When Cr<sub>2</sub>SiO<sub>5</sub> (I4<sub>1</sub>/amd) (temperature: 600, mass of: Cr, mass: 27.0) is calculated with Boltzmann equation in the hybrid HSE06, with Cr's mass set to 27 (remark: without scattering by spins), the mean lattice thermal conductivity at 600 K by the Boltzmann equation in HSE06, with one element's mass changed is 14.75 W/(m K), the lattice thermal conductivity in its best direction at 600 K by the Boltzmann equation in HSE06, with one element's mass changed is 17.90 W/(m K), the lattice thermal conductivity in its worst direction at 600 K by the Boltzmann equation in HSE06, with one element's mass changed is 8.46 W/(m K), the ratio of the best direction's lattice thermal conductivity to the worst's at 600 K by the Boltzmann equation in HSE06, with one element's mass changed is 2.12, the mean lattice thermal conductivity with one isotope of each element at 600 K by the Boltzmann equation in HSE06, with one element's mass changed is 14.79 W/(m K) and the lattice thermal conductivity along a at 600 K by the Boltzmann equation in HSE06, with one element's mass changed is 17.90 W/(m K).